Calculated properties

formula; case; method; remark; thermodynamic transition level ε(0/-1) relative to the valence band maximum of amorphous InGa3Zn2O8 [eV]
Sn replacing Ga near the interface of an amorphous Al2O3 layer on amorphous InGa3Zn2O8; d = 0.7 Å from interface 1 into a-InGa3Zn2O8, local coordination 4 × O; HISS; "one site in one model; a metastable level in HSE06; the glass itself may hold the carrier; includes a wider rearrangement of the stack; not converged with the cell's size; the same calculation in HSE06 missed its lab check"; 2.94